First-principles data

| formula | case | functional | remark | result |
|---|---|---|---|---|
| H-terminated GaN(0001) apart from the reaction site | reaction CH3* + H* → CH2* + H2(g) (elimination from an adsorbed fragment; the group's H leaves with the other site's H) at two neighbouring top atoms (Ga-CH3 and Ga-H), H on three top atoms in four, 1.05 nm² cell | r2SCAN+rVV10 | - | H-H distance at the transition state (a bond that the reaction forms) 0.91 Å; C-H distance at the transition state (a bond that the reaction breaks) 1.58 Å; Ga-H distance at the transition state (a bond that the reaction breaks) 1.74 Å; lower bound on the transition state's imaginary frequency 755 cm-1 |
| otherwise clean Si(001)-2×1, calculated in a cell of four dimers | reaction H* + H* → H2(g) (recombinative desorption) at the two atoms of one dimer (Si-H and Si-H), 1.18 nm² cell | r2SCAN+rVV10 | - | H-H distance at the transition state (a bond that the reaction forms) 0.99 Å; Si-H distance at the transition state (a bond that the reaction breaks, shorter of two) 1.67 Å; Si-H distance at the transition state (a bond that the reaction breaks, longer of two) 2.04 Å; lower bound on the transition state's imaginary frequency 887 cm-1 |
| H-terminated Si(001)-(2×1) except at the reaction site | reaction GeH3* → GeH* + H2(g) (elimination from an adsorbed fragment; the group's H leaves with one of its own H atoms) at the two atoms of one dimer (Ge-GeH3 and Ge-H), 2.36 nm² cell | r2SCAN+rVV10 | - | H-H distance at the transition state (a bond that the reaction forms) 1.27 Å; Ge-H distance at the transition state (a bond that the reaction breaks, shorter of two) 1.58 Å; Ge-H distance at the transition state (a bond that the reaction breaks, longer of two) 1.70 Å; lower bound on the transition state's imaginary frequency 1092 cm-1 |
| a-Si2N2O (NH2: 1.7 nm⁻², OH: 3.4 nm⁻², NH: 3.4 nm⁻²) | reaction N-H* + Si3H8 → N-SiH(SiH3)2* + H2, 1.18 nm² cell | r2SCAN+rVV10 | one patch of a glass that a learned potential made; the slab has a lower form | H-H distance at the transition state (a bond that the reaction forms) 1.57 Å; Si-N distance at the transition state (a bond that the reaction forms) 2.01 Å; H-N distance at the transition state (a bond that the reaction forms) 1.04 Å; N-H distance at the transition state (a bond that the reaction breaks, shorter of two) 1.05 Å; N-H distance at the transition state (a bond that the reaction breaks, longer of two) 2.08 Å; Si-H distance at the transition state (a bond that the reaction breaks) 1.57 Å |